Q: What does GGA-PBEsol give for the band of the O-H stretch of weakly hydrogen-bonded OH bonded to Si (the higher in wavenumber of 2 such; 2 modes per cell) at the reacting site before the step O-SiMe3* + AlMe3 → O-AlMe2* + SiMe4 (earlier: SiMe3(NMe2) binds at O-H and loses NMe2 as HNMe2) on α-cristobalite SiO2(101) with 4.9 single silanols per nm² (1.6 nm² cell) (remark: not checked against measurements)?
A: The infrared intensity (per cell, field normal to the surface) is 0.4 km/mol.